DFT results

1. Al₄InSbAs₄ (space group Imm2), ε_biax = +1.5% in the (001) plane, all other strains zero: r2SCAN meta-GGA total energy per atom referenced to zero strain 5.219 meV/atom, mean in-plane stress (negative in compression) 2.144 GPa
2. BaLuO6I (space group P312): r2SCAN meta-GGA electron band mass 0.58 m0
3. Nb₂V₂CN₃ (space group P4mm): OFR2 DOS near EF (about ±0.2 eV) 0.729 states/eV per atom
4. ZnNiPdCa₂ (space group Imm2), external pressure of 20 GPa: r2SCAN+rVV10 average volume per atom 16.3 Å^3/atom
5. CaSc2TiO6 (space group R-3): MS1 electron band mass 3.51 m0
6. MgHfN2 (space group R-3m), at 10 GPa: r2SCAN meta-GGA average volume per atom 10.6 Å^3/atom
7. Co₇Ir (space group Fm3̄m): DFT (PBEsol) bulk modulus K 238 GPa
8. Ir₆WZr (space group P4/mmm): r2SCAN meta-GGA phonon-limited in-plane resistivity ρab at 300 K 9.260 μΩ cm, c-axis electron-phonon resistivity at 300 K 9.102 μΩ cm, EPC constant λ 0.238, mean free path of electrons at 300 K 17.48 nm